Calculated properties

compound	space group	method	elastic constant (C11) [GPa]	elastic constant (C12) [GPa]	elastic constant (C13) [GPa]	elastic constant (C22) [GPa]	elastic constant (C23) [GPa]	elastic constant (C33) [GPa]
K2Zn(NH2)4 (potassium tetraamidozincate)	P-1, No. 2	r2SCAN	29.8	14.0	10.1	41.0	14.0	23.0